First-principles data

compound & space group & case & theory & mean distance to the closest neighbouring atom [Å] & mean distance between the magnesium site and the 13 closest atoms [Å] \\
\hline
Mg$_{4}$In$_{2}$SbAs & P4/mmm, tetragonal & lattice parameters set to Li$_{4}$In$_{2}$SbAs values & DFT (PBEsol) & 2.876 & 3.043 \\